DFT results

Formula; System; Method; Remark; Result
the reaction CHCHCHC* → CHCHCC* + H* on Al-terminated Al3Ti(110); -; optB88-vdW//rev-vdW-DF2; not checked against measurements; reaction energy with each species adsorbed separately 0.68 eV
elementary step CH2CHCH2* → CH2CCH2* + H* on the Si-terminated (011) surface of MnP-type RhSi (axes b < a < c); -; optB88-vdW//rev-vdW-DF2; not checked against measurements; reaction energy with each species adsorbed separately 0.43 eV
CHC(CF3)O* → CC(CF3)O* + H* on Rh(211); -; RPBE//rev-vdW-DF2; not checked against measurements; reaction energy with each species adsorbed separately -0.38 eV
Ru(0001) with 4.0 F per nm² on its terrace; etch step *RuO + *F → RuOF(g) (the Ru is an adatom, and takes F from the terrace), 1.01 nm² cell; rev-vdW-DF2//r²SCAN+rVV10; "not checked against measurements; its electronic state is in doubt; the open-shell product is less sure"; energy of reaction with the products at infinite separation 4.53 eV
the reaction TiF4* + Al* → TiF3* + AlF* on Al-terminated γ-TiAl(110); -; optB88-vdW//rev-vdW-DF2; this method puts whole depositions too far uphill; reaction energy with each species adsorbed separately 0.06 eV
methylated silica glass (SiCOH) with equal numbers of methyl groups and Si atoms (simulation cell Si22C22O33H66); reaction Si-O + NH3 → Si-NH2 + H-O of one molecule with one Si-O bond, at one 1.63 Å bond picked for a low transition state, with the attacked Si bonded to 3 O and 1 C, and the leaving O to 2 Si at an angle of 140° to the bond; rev-vdW-DF2 on r²SCAN+rVV10 geometries; "the same calculation in r2SCAN+rVV10 missed its lab check on reaction energies; the glass is a bond-switching model"; ΔEr with respect to the isolated gas molecule and the empty glass host (exothermic if < 0) 0.34 eV
the reaction CHCHCHCHCHCHCHCH* → CHCHCHCHCHCHCCH* + H* on Cu(111); -; r²SCAN+rVV10//rev-vdW-DF2; not checked against measurements; reaction energy with each species adsorbed separately 0.48 eV
Ti(HI)NI* → TiNI* + HI* on N/Ti-terminated TiN(100); -; optB88-vdW//rev-vdW-DF2; this method puts whole depositions too far uphill; reaction energy with each species adsorbed separately 0.42 eV